First-principles data

We ran r2SCAN on a neutral Al-on-Cu antisite defect in Ru2PtCuAl2 (Cmmm) (24-atom cell) and found that its N(E) within ~0.4 eV of EF is 0.636 states/eV per atom.